harmonic transition-state theory on optB88-vdW//rev-vdW-DF2 gives the CH3O* → CH3* + O* step on the Si-terminated IrSi(011) slab (axes b < a < c) (remark: the same calculation in rev-vdW-DF2 missed its lab check on barriers) a log10 of the forward rate constant in s⁻¹ (200 °C) of -11.2, a log10 of the forward rate constant in s⁻¹ (300 °C) of -7.1, a log10 of the forward rate constant in s⁻¹ (400 °C) of -4.3 and a log10 of the backward rate constant in s⁻¹ (300 °C, per site at unit coverages) of -6.2.
harmonic transition-state theory on r2SCAN+rVV10//rev-vdW-DF2 gives the reaction Ru(acac)* + H* → Ru* + Hacac* on Ru(0001) (Hacac: acetylacetone (enol), acac: acetylacetonate) (remark: the same calculation in rev-vdW-DF2 missed its lab check on barriers) a log10 of the forward rate constant in s⁻¹ (200 °C, per site at unit coverages) of -4.8, a log10 of the forward rate constant in s⁻¹ (300 °C, per site at unit coverages) of -1.7, a log10 of the forward rate constant in s⁻¹ (400 °C, per site at unit coverages) of 0.6 and a log10 of the backward rate constant in s⁻¹ (300 °C, per site at unit coverages) of 4.1.
harmonic transition-state theory on rev-vdW-DF2 gives the reaction MoO2Br* → MoOBr* + O* on Mo(110) (remark: this method missed its lab check on barriers; the saddle has no imaginary mode on a rigid slab; the saddle is mainly another motion than the bond's breaking) a log10 of the forward rate constant in s⁻¹ (200 °C) of 8.6, a log10 of the forward rate constant in s⁻¹ (300 °C) of 9.3, a log10 of the forward rate constant in s⁻¹ (400 °C) of 9.7 and a log10 of the backward rate constant in s⁻¹ (300 °C, per site at unit coverages) of 3.7.
harmonic transition-state theory on r2SCAN+rVV10//rev-vdW-DF2 predicts that the decomposition of adsorbed cyclo[CH2CH2CH2CHCHCH] to adsorbed 1,3-cyclohexadiene and adsorbed H on Co(0001) (chd: 1,3-cyclohexadiene) (remark: the same calculation in rev-vdW-DF2 missed its lab check on barriers) has a log10 of the forward rate constant in s⁻¹ (200 °C) of 12.3, a log10 of the forward rate constant in s⁻¹ (300 °C) of 12.4, a log10 of the forward rate constant in s⁻¹ (400 °C) of 12.5 and a log10 of the backward rate constant in s⁻¹ (300 °C, per site at unit coverages) of 9.1.
harmonic transition-state theory on optB88-vdW//rev-vdW-DF2 gives the reaction Rh(EtCp)(CO)2* + H* → Rh(CO)2* + EtCpH* on Rh(111) (EtCpH: 1-ethylcyclopentadiene) (remark: the same calculation in rev-vdW-DF2 missed its lab check on barriers; the path may rise further; only an estimate, as no saddle converged) a log10 of the forward rate constant in s⁻¹ (200 °C, per site at unit coverages) of 1.1, a log10 of the forward rate constant in s⁻¹ (300 °C, per site at unit coverages) of 3.2, a log10 of the forward rate constant in s⁻¹ (400 °C, per site at unit coverages) of 4.7 and a log10 of the backward rate constant in s⁻¹ (300 °C, per site at unit coverages) of 4.3.
harmonic transition-state theory on rev-vdW-DF2 predicts that the reaction Al(C2H5)2(dmap)* → Al(C2H5)2* + dmap* on Al/Ni-terminated NiAl(110) (dmap: 1-dimethylamino-2-propoxide) (remark: this method missed its lab check on barriers) has a log10 of the forward rate constant in s⁻¹ (200 °C) of 4.7, a log10 of the forward rate constant in s⁻¹ (300 °C) of 6.2, a log10 of the forward rate constant in s⁻¹ (400 °C) of 7.3, a log10 of the backward rate constant in s⁻¹ (300 °C, per site at unit coverages) of 8.4 and a log10 of the reaction probability per collision from the gas (300 °C) of 0.0.
harmonic transition-state theory on RPBE//rev-vdW-DF2 gives CH3CHCH2(ads) → CH3CHCH(ads) + H(ads) on Si-terminated C54-phase TiSi2(111) (remark: the reactant is unbound in this method, so this means little) a log10 of the forward rate constant in s⁻¹ (200 °C) of 5.5, a log10 of the forward rate constant in s⁻¹ (300 °C) of 6.9 and a log10 of the forward rate constant in s⁻¹ (400 °C) of 7.8.
harmonic transition-state theory on optB88-vdW//rev-vdW-DF2 predicts that the reaction CH3C(C)CH2* → CH3C(C)CH* + H* on Al-terminated γ-TiAl(110) (remark: the same calculation in rev-vdW-DF2 missed its lab check on barriers) has a log10 of the forward rate constant in s⁻¹ (200 °C) of 6.7, a log10 of the forward rate constant in s⁻¹ (300 °C) of 7.7, a log10 of the forward rate constant in s⁻¹ (400 °C) of 8.5 and a log10 of the backward rate constant in s⁻¹ (300 °C, per site at unit coverages) of 3.5.